First-principles data

crystal; symmetry; system; method; remark; V/N [Å3/atom]
Bi3As5; R3m; at 1 GPa; PET-MAD-S 1.6 (machine-learned potential); doubtful: it relaxed to a cell whose proportions differ from the given one's by over 8%; 27